| crystal | case | theory | remark | result |
|---|---|---|---|---|
| gas-phase dissociation NiCl2(SMe2)⁺ → NiCl(SMe2)⁺ + Cl | - | ωB97M-V//ωB97X-D3(BJ) | not checked against measurements; a ground state's spin is unsure; spin-contaminated | D(0 K) 1.67 eV |
| interstitial H2 in a-InGaZnO4 | averaged over sites adjacent to voids, E_F at the CBM, relative to H2 gas | HSE06 (relaxed in HSE06) | a learned potential made the glass; not checked against measurements | E_form (molecular H2, charge 0) 0.20 eV |
| (321) twin boundary in rutile SnO2 | - | DFT-PBEsol | from thin grains and few k-points, so it can be tenths of an eV off | highest occupied level relative to the bulk valence band maximum 0.12 eV; lowest empty level referenced to the bulk CBM -0.18 eV |
| w-Al0.67Sc0.33N(0001) capacitor with RuO2-terminated SrRuO3(001) electrodes under short-circuit boundary conditions | 8 cation planes thick, ordered alloy with zigzag chains of the rarer cation, cubic perovskite SrRuO3 strained to fit the film, single domain, at the interface that the polarization points away from | r2SCAN+rVV10 | not checked against measurements; the electrode is strained by up to 6.2%; an electrode reconstructed; an interface reacted | interfacial separation (outermost film cations to first electrode plane) 2.26 Å; corrugation of the electrode plane nearest the film 3.18 Å; Bader charge per unit area of the electrode half nearer the interface -2.55 e/nm²; mean N Bader charge (outermost N sites of the film) -1.63 e; maximum N–cation rumpling at the film's termination (positive for N outward) 2.27 Å |
| polar orthorhombic (Pca21) Hf0.25Zr0.75O2 with uncompensated vacancies on 1.56% of the O sites | stress-free, one quasi-random Zr24Hf8O63 cell, single domain, axis 1 the long one and 3 along the polarization as counted from fluorite | DFT-r2SCAN | not checked against measurements | piezo coefficient d33 -2.6 pm/V; piezo coefficient d31 -3.2 pm/V; piezo coefficient d32 -2.5 pm/V; piezo coefficient d15 -3.2 pm/V; piezo coefficient d24 7.9 pm/V; effective d33,f of a film clamped by its substrate, along c -4.30 pm/V |
| bare Si(100), with buckled dimers (p(2×2)) | Cl atom (in Cl5Si2; bonded to Si; Cl-Si 2.07 Å; one of 4 alike) of reacted Si2Cl6 (split into Cl5Si2 (on Si) and Cl (on Si)), coverage 0.85 per nm² | PBEsol ΔSCF on r2SCAN+rVV10 geometries | its lab check passed, but had no case like this; other products may be lower | Cl 2p3/2 binding energy (referenced to the vacuum level of the adsorbate-free surface, calibrated to one measured line) 204.68 eV |
| eta2-CuAl | relaxed using the r2SCAN functional, b the shortest axis and a the longest | r2SCAN + Boltzmann transport with a constant mean free path | not checked against measurements | transverse Lorentz-force magnetoresistance Δρ/ρ (mean over three axes, B × MFP = 100 T nm) 1.7 %; transverse Lorentz-force magnetoresistance Δρ/ρ (mean over three axes, B × MFP = 1000 T nm) 33 %; three-axis-averaged longitudinal orbital magnetoresistance at Bλ = 100 T·nm 0.88 %; three-axis-averaged longitudinal orbital magnetoresistance at Bλ = 1000 T·nm 17 % |
| aqueous cleavage of the Si-N bond of Si(NH2)2-NH in the ring Si(NH2)2NH(SiH2NH) (a cluster model of silicon nitride) by F⁻ | associative pathway, 3 additional explicit waters, etchant concentration 1 mol/L | LC-ωPBE-D3(BJ)/SMD//B3LYP-D4 | this method missed its lab check | Gibbs free energy of the reactant complex relative to the separated reactants at 25 °C 35.6 kJ/mol; ΔG of TS1 for Si-F bond formation at 25 °C with respect to the separate reactants 60.2 kJ/mol; free energy of intermediate 1 (adduct) at 25 °C with respect to the separated reactants 26.6 kJ/mol; TS2 free energy referenced to the free reactants (H-transfer step, T = 25 °C) 34.3 kJ/mol; Gibbs free energy of the second intermediate (adduct) relative to the separated reactants at 25 °C 27.5 kJ/mol; Gibbs free energy of the product complex relative to the separated reactants at 25 °C -50.6 kJ/mol |
| SiHBr surface species on an WSi2(112) slab (tetragonal, Si-terminated) | - | RPBE//rev-vdW-DF2 | the same calculation in rev-vdW-DF2 missed its lab check; the surface itself rearranges | formation energy relative to SiH4(g), HBr(g) and H2(g) -0.98 eV |
| the reaction CH3N(CH3)CH2CHN(CH2)CH3* → CH3N(CH3)CH2CHN(CH)CH3* + H* on Al/Co-terminated CoAl(110) | - | harmonic transition-state theory on rev-vdW-DF2 | this method missed its lab check on barriers | log10 of the forward rate coefficient in s⁻¹ at 200 °C 9.2; log10 of the forward rate coefficient in s⁻¹ at 300 °C 9.9; log10 of the forward rate coefficient in s⁻¹ at 400 °C 10.5; lg(k_rev/s⁻¹) at 300 °C, site-normalised, unit coverages 4.4 |
| amorphous mixed oxide of indium, gallium and zinc in the atomic proportions 4:1:1 | O atom (bonded to 2 In and 1 Ga; 3.84 Å from the defect) at interstitial H (charge -1; as H on metal; nearest metals In at 1.8 Å, In at 2.0 Å, In at 2.9 Å, In at 3.0 Å and Ga at 3.0 Å) | DFT-r2SCAN | not checked against measurements; a learned potential made the glass; usually not the lowest form at this charge; without the cell's charged background, about 0.2 eV higher per unit of positive charge; with the core hole its sign may differ | initial-state ΔBE(O 1s) vs. the O mean in the defect-free film -0.29 eV; O 1s binding energy shift without final-state effects, relative to the same atom in the absence of the defect -0.04 eV |
| Pca2_1 HfO2:Y with 6.25% Y on the cation sublattice and 1.56% compensating plus 1.56% uncompensated V_O on the O sublattice | zero external stress, random alloy modelled by one Hf30Y2O62 SQS | r2SCAN+rVV10 | not checked against measurements | mean static dielectric constant at fixed strain 21.1; mean high-frequency relative permittivity 4.85; clamped static relative permittivity along a (long axis) 18.7; κ along b (static, fixed strain) 22.5; ε_cc(0) at fixed strain, c being the polar axis 22.3 |
| Mo(110) with adsorbed ZnBr | - | r2SCAN+rVV10//rev-vdW-DF2 | the same calculation in rev-vdW-DF2 missed its lab check | E_form (ref. Zn(s), HBr(g), H2(g)) -2.14 eV |
| amorphous mixed oxide of indium, gallium and zinc in the atomic proportions 1:1:4 | O atom (bonded to 1 Ga and 3 Zn; 3.53 Å from the defect) at interstitial H (charge -1; as a hydroxyl; nearest metals Zn at 2.3 Å, In at 2.6 Å, Ga at 2.7 Å, In at 2.8 Å and Ga at 2.8 Å) | HSE06 on r2SCAN geometries | such values missed their lab check; a learned potential made the glass; it may ionize in a larger cell; metals trap two of the electrons, and in HSE06 such forms are almost never as stable as charge +1 | oxygen-17 quadrupolar coupling C_Q 1.95 MHz |
| monoclinic (P21/c) ZrO2 with La on 6.25% of the cation sites, compensating vacancies on 1.56% of the O sites and uncompensated vacancies on 1.56% of the O sites | stress-free, one quasi-random Zr30La2O62 cell | HSE06 on r2SCAN+rVV10 geometries | not checked against measurements | highest occupied level relative to that of the polar Pca2_1 phase, aligned at the anions 0.07 eV; conduction-band-minimum shift from the polar Pca21 phase's value, anion-aligned 0.13 eV |
| amorphous In-Ga-Zn oxide (In:Ga:Zn = 1:2:1) | Ga atom (neighbours O at 1.83, 1.93 and 1.94 Å; nearest metal Ga at 2.95 Å; 1.74 Å from the defect) with the most spin in its sphere at an O vacancy (charge +1; the missing O was bonded to 3 Ga; nearest metals Ga at 1.7 Å, Ga at 1.9 Å, Ga at 2.6 Å, Ga at 3.4 Å and Zn at 3.4 Å) | LAK on r2SCAN geometries | not checked against measurements; a learned potential made the glass; the isotropic part lacks core polarization; this form is never the stable one in HSE06 | isotropic hyperfine coupling a_iso of gallium-69 1150 MHz; ⁶⁹Ga hyperfine tensor principal component with the smallest absolute value 1093 MHz; gallium-69 principal hyperfine parameter A of intermediate magnitude 1095 MHz; largest-magnitude principal component of the gallium-69 hyperfine interaction 1261 MHz |